DFT results

The bound H–vacancy pair, with the vacancy on the C site, in TiC [Fm-3m, No. 225] was studied in RPBE on rescaled r2SCAN geometries (remark: not checked against measurements), where its common logarithm of the vacancy content per matrix atom that puts half of the H in H–vacancy complexes at 100 °C equals -25.8, its common logarithm of the vacancy content per matrix atom that puts half of the H in H–vacancy complexes at 400 °C equals -14.2 and its common logarithm of the vacancy content per matrix atom that puts half of the H in H–vacancy complexes at 800 °C equals -8.9. Within PBEsol on rescaled r2SCAN geometries, H trapped at a vacancy in Os [P63/mmc] (remark: not checked against measurements) is found to have a common logarithm of the vacancy content per matrix atom that puts half of the H in H–vacancy complexes at 100 °C of -12.8, a common logarithm of the vacancy content per matrix atom that puts half of the H in H–vacancy complexes at 400 °C of -7.2 and a common logarithm of the vacancy content per matrix atom that puts half of the H in H–vacancy complexes at 800 °C of -4.6. Within r²SCAN, H trapped at a vacancy of V in V2AlC [P63/mmc] (remark: not checked against measurements) is found to have a common logarithm of the vacancy content per matrix atom that puts half of the H in H–vacancy complexes at 100 °C of -9.0, a common logarithm of the vacancy content per matrix atom that puts half of the H in H–vacancy complexes at 400 °C of -5.3 and a common logarithm of the vacancy content per matrix atom that puts half of the H in H–vacancy complexes at 800 °C of -3.5. Within r²SCAN, H trapped at a vacancy of Ni in Ni3Si [Pm-3m] (remark: not checked against measurements) is found to have a common logarithm of the vacancy content per matrix atom that puts half of the H in H–vacancy complexes at 100 °C of -7.3, a common logarithm of the vacancy content per matrix atom that puts half of the H in H–vacancy complexes at 400 °C of -4.5 and a common logarithm of the vacancy content per matrix atom that puts half of the H in H–vacancy complexes at 800 °C of -3.2. Within PBEsol on rescaled r2SCAN geometries, H trapped at a vacancy of C in WC [P-6m2] (remark: not checked against measurements) is found to have a common logarithm of the vacancy content per matrix atom that puts half of the H in H–vacancy complexes at 100 °C of -8.0, a common logarithm of the vacancy content per matrix atom that puts half of the H in H–vacancy complexes at 400 °C of -4.8 and a common logarithm of the vacancy content per matrix atom that puts half of the H in H–vacancy complexes at 800 °C of -3.3. H trapped at a vacancy of N in TiAlN2 [I41/amd] was studied in PBEsol on rescaled r2SCAN geometries (remark: not checked against measurements), where its common logarithm of the vacancy content per matrix atom that puts half of the H in H–vacancy complexes at 100 °C equals -34.7, its common logarithm of the vacancy content per matrix atom that puts half of the H in H–vacancy complexes at 400 °C equals -19.2 and its common logarithm of the vacancy content per matrix atom that puts half of the H in H–vacancy complexes at 800 °C equals -12.1. The bound H–vacancy pair, with the vacancy on the Sc site, in ScAl [Pm-3m, No. 221] was studied in RPBE on rescaled r2SCAN geometries (remark: not checked against measurements), where its common logarithm of the vacancy content per matrix atom that puts half of the H in H–vacancy complexes at 100 °C equals -1.7, its common logarithm of the vacancy content per matrix atom that puts half of the H in H–vacancy complexes at 400 °C equals -1.3 and its common logarithm of the vacancy content per matrix atom that puts half of the H in H–vacancy complexes at 800 °C equals -1.1. Vacancy-trapped hydrogen in Ni [Fm-3m, No. 225] (ferromagnetic state) was studied in RPBE (remark: not checked against measurements), where its common logarithm of the vacancy content per matrix atom that puts half of the H in H–vacancy complexes at 100 °C equals -4.2, its common logarithm of the vacancy content per matrix atom that puts half of the H in H–vacancy complexes at 400 °C equals -2.7 and its common logarithm of the vacancy content per matrix atom that puts half of the H in H–vacancy complexes at 800 °C equals -2.0. Within r²SCAN, the bound H–vacancy pair, with the vacancy on the Sc site, in Al3Sc [Pm-3m, No. 221] (remark: not checked against measurements) is found to have a common logarithm of the vacancy content per matrix atom that puts half of the H in H–vacancy complexes at 100 °C of -3.1, a common logarithm of the vacancy content per matrix atom that puts half of the H in H–vacancy complexes at 400 °C of -2.0 and a common logarithm of the vacancy content per matrix atom that puts half of the H in H–vacancy complexes at 800 °C of -1.5. Within PBEsol on rescaled r2SCAN geometries, the bound H–vacancy pair, with the vacancy on the B site, in ZrB2 [P6/mmm, No. 191] (remark: not checked against measurements) is found to have a common logarithm of the vacancy content per matrix atom that puts half of the H in H–vacancy complexes at 100 °C of -26.3, a common logarithm of the vacancy content per matrix atom that puts half of the H in H–vacancy complexes at 400 °C of -14.9 and a common logarithm of the vacancy content per matrix atom that puts half of the H in H–vacancy complexes at 800 °C of -9.7. Within r²SCAN, the bound H–vacancy pair, with the vacancy on the N site, in TaN [P-62m, No. 189] (remark: not checked against measurements) is found to have a common logarithm of the vacancy content per matrix atom that puts half of the H in H–vacancy complexes at 100 °C of -11.4, a common logarithm of the vacancy content per matrix atom that puts half of the H in H–vacancy complexes at 400 °C of -6.7 and a common logarithm of the vacancy content per matrix atom that puts half of the H in H–vacancy complexes at 800 °C of -4.6. The bound H–vacancy pair, with the vacancy on the Al site, in NbAl3 [I4/mmm, No. 139] (lowest-energy Al site) was studied in PBEsol on rescaled r2SCAN geometries (remark: not checked against measurements; it has a very soft mode at the vacancy, so its vibrations are rough), where its common logarithm of the vacancy content per matrix atom that puts half of the H in H–vacancy complexes at 100 °C equals -13.1, its common logarithm of the vacancy content per matrix atom that puts half of the H in H–vacancy complexes at 400 °C equals -7.8 and its common logarithm of the vacancy content per matrix atom that puts half of the H in H–vacancy complexes at 800 °C equals -5.4. The bound H–vacancy pair, with the vacancy on the N site, in Ti2N [P42/mnm, No. 136] was studied in PBEsol on rescaled r2SCAN geometries (remark: not checked against measurements), where its common logarithm of the vacancy content per matrix atom that puts half of the H in H–vacancy complexes at 100 °C equals -5.5, its common logarithm of the vacancy content per matrix atom that puts half of the H in H–vacancy complexes at 400 °C equals -3.1 and its common logarithm of the vacancy content per matrix atom that puts half of the H in H–vacancy complexes at 800 °C equals -2.1. Within PBEsol on rescaled r2SCAN geometries, H trapped at a vacancy of N in Ta2N [P-31m] (the lowest of the inequivalent N sites) (remark: not checked against measurements) is found to have a common logarithm of the vacancy content per matrix atom that puts half of the H in H–vacancy complexes at 100 °C of -9.2, a common logarithm of the vacancy content per matrix atom that puts half of the H in H–vacancy complexes at 400 °C of -5.3 and a common logarithm of the vacancy content per matrix atom that puts half of the H in H–vacancy complexes at 800 °C of -3.4. The bound H–vacancy pair, with the vacancy on the Mo site, in Mo2C [Pbcn, No. 60] was studied in r²SCAN (remark: not checked against measurements), where its common logarithm of the vacancy content per matrix atom that puts half of the H in H–vacancy complexes at 100 °C equals -4.8, its common logarithm of the vacancy content per matrix atom that puts half of the H in H–vacancy complexes at 400 °C equals -2.8 and its common logarithm of the vacancy content per matrix atom that puts half of the H in H–vacancy complexes at 800 °C equals -1.8. The bound H–vacancy pair, with the vacancy on the Ti site, in TiSi [Pnma, No. 62] was studied in r2SCAN+rVV10 on rescaled r2SCAN geometries (remark: not checked against measurements), where its common logarithm of the vacancy content per matrix atom that puts half of the H in H–vacancy complexes at 100 °C equals -4.2, its common logarithm of the vacancy content per matrix atom that puts half of the H in H–vacancy complexes at 400 °C equals -2.5 and its common logarithm of the vacancy content per matrix atom that puts half of the H in H–vacancy complexes at 800 °C equals -1.7.